Al<sub>2</sub>ZnI<sub>8</sub> (space group C2/m) by r²SCAN+rVV10 -> mean Bader effective charge Q<sub>B</sub> of Zn 0.90 e, mean Bader effective charge Q<sub>B</sub> of Al 2.19 e, mean Bader effective charge Q<sub>B</sub> of I -0.66 e
Al<sub>4</sub>AgPtY<sub>2</sub> (space group Amm2) by r2SCAN -> 4d-projected local density of states at the Fermi level per eV per yttrium atom 0.51, 5d-projected local density of states at the Fermi level per eV per platinum atom 0.11, 4d-projected local density of states at the Fermi level per eV per silver atom 0.043, 3p-projected local density of states at the Fermi level per eV per aluminum atom 0.18
Pt<sub>2</sub>LaSi (space group Cmcm) by r2SCAN -> 5d-projected electron count per La site in the occupied bands 2.1, centre of gravity of the occupied La 5d states with respect to the Fermi energy -3.17 eV, 4f-projected electron count per La site in the occupied bands 0.2, centre of gravity of the occupied La 4f states with respect to the Fermi energy -2.51 eV, 5d-projected electron count per Pt site in the occupied bands 9.0, centre of gravity of the occupied Pt 5d states with respect to the Fermi energy -3.98 eV
Mn<sub>4</sub>Cu<sub>3</sub>AgO<sub>12</sub> (space group Im-3) by r²SCAN+U -> μ_0M_s 0.11 T, P(E<sub>F</sub>) 67 %
SnGaIr<sub>2</sub>Sr (space group P4/nmm) by r2SCAN -> interband ε<sub>2</sub> at 3 eV 11, interband ε<sub>2</sub> at 5 eV 5.4
KYb(C<sub>2</sub>O<sub>4</sub>)<sub>2</sub>·4H<sub>2</sub>O (space group C2/c) by r²SCAN+rVV10 -> hole eff. mass (10° from bc-plane normal) 4.1 m_e, hole effective mass at 10° from the c axis 30 m_e
Cd<sub>2</sub>MgTl<sub>3</sub>F<sub>9</sub> (space group P-3m1) by r2SCAN -> 6s-projected electron count per Tl site in the occupied bands 1.9, DOS-weighted average of E − E<sub>VBM</sub> over occupied Tl 6s states -1.77 eV, 6p-projected electron count per Tl site in the occupied bands 0.5, DOS-weighted average of E − E<sub>VBM</sub> over occupied Tl 6p states -2.60 eV, 4d-projected electron count per Cd site in the occupied bands 9.9, DOS-weighted average of E − E<sub>VBM</sub> over occupied Cd 4d states -5.34 eV
FeNiNaF<sub>6</sub> (space group P-31c) by r²SCAN+U -> maximum spin moment within an atomic sphere 4.10 μB